| formula | space group | case | method | remark | result |
|---|---|---|---|---|---|
| 2H-AuAlO₂ | P6₃/mmc, no. 194 | - | SevenNet-0 (machine-learned potential) | without LO-TO splitting | highest zone-center phonon 669 cm-1 |
| HfGeSn3S5Se5 | P3m1 | on the lattice of HfZrSn3S5Se5 | PBE+D3(BJ) | - | calculated band gap 0.15 eV |
| monoclinic ordered Sn₀.₂₅Ge₀.₅Si₀.₂₅O₂ | C2/m, no. 12 | -0.5% uniaxial deformation along [001] | DFT-PBEsol | - | calculated band gap 1.84 eV |
| trigonal ordered Cd₀.₅Zn₀.₅S₀.₅Se₀.₅ | P3m1, no. 156 | - | MACE-MPA-0 (machine-learned potential) | without LO-TO splitting | highest zone-center phonon 255 cm-1 |
| orthorhombic CdFeO₂ | Pmmm, no. 47 | - | DFT-PBE | - | formation energy -0.76 eV/atom |
| orthorhombic Mo₃ReS₈ | Pmm2, no. 25 | +3% uniaxial deformation along [100] | PBE+D3(BJ) | - | energy relative to the unstrained cell 7.281 meV/atom; uniaxial stress, positive in tension 4.231 GPa |
| Bi2Te2Se | - | sheet, -0.75% biaxial strain in its plane | PBE+D3 | - | electron effective mass 0.10 m_e |
| trigonal LiAu₂ | P3̄m1, no. 164 | - | DFT-r2SCAN | without LO-TO splitting | highest zone-center phonon 405 cm-1 |